Computed values

Ba1 Ni2 O7 Ti2 (I4/mmm) by HISS (remark: not the ground state) => calculated E$_{g}$ 3.02 eV
Be1 Ca1 S1 Se1 (P3m1) by DFT-PBEsol (remark: without LO-TO splitting) => highest optical phonon frequency at Γ 512 cm-1